[r2SCAN meta-GGA] ST12 Ge (101): ionization energy = 5.13 eV; vs experiment: Ge (Fd-3m): ionisation energy = 4.9 eV (photoemission threshold)